Simulation summary

| Crystal | Space group | System | Functional | Remark | Result |
|---|---|---|---|---|---|
| ZnK4Sb2 | R-3m | - | DFT-PBEsol | - | energy of formation -0.40 eV per atom |
| ScCu9In2 | C2/m | - | BEEF-vdW | - | density of states within about 0.4 eV of the Fermi level 0.479 states/eV per atom |
| Pt4Rb2SeS5 | Cm | - | DFT-HSE06 | - | calculated band gap 2.11 eV |
| Ta2HfTe6 | C2/m | - | r²SCAN+D3(BJ) | - | volume 28.1 Å³ per atom |
| Fr5AuBr4 | I4/mmm | - | DFT-HSE06 | - | volume 52.9 Å³ per atom |
| La3GeN(100) surface | P4/mbm | film 10.5 angstroms in thickness | DFT-HSE06 | doubtful: it includes the strain energy of another functional's geometry | surface energy 0.70 J/m² |
| PdRb2O2(010) surface | Immm | film 12.3 angstroms in thickness | DFT-HSE06 | - | calculated smallest direct gap 1.844 eV |
| Cu6Pt5Ni3Co2 | P1 | - | DFT-PBEsol | - | energy of formation 0.01 eV per atom |
| Al8As7Sb | Cm | neutral As monovacancy (VAs) (site 1 of 7), 48-atom supercell, elemental reference states | DFT-PBEsol | doubtful | defect formation energy 3.62 eV |
| ZrInAgTe3 | P2_1/m | - | DFT-r2SCAN | - | bulk modulus 29 GPa |
| AlGaSc2O6 | R-3 | - | DFT-PBEsol | - | density 4.595 g/cm³; mean distance to the nearest neighbour 1.943 Å; lattice constant a 5.189 Å; lattice constant c 13.14 Å; mean distance from Sc to its 3 nearest neighbours 2.041 Å |
| Ba7LaBi2Se4 | Pm | close pair | WC | doubtful: it includes the strain energy of another functional's geometry | interaction energy of the pair (negative for attraction) -0.228 eV |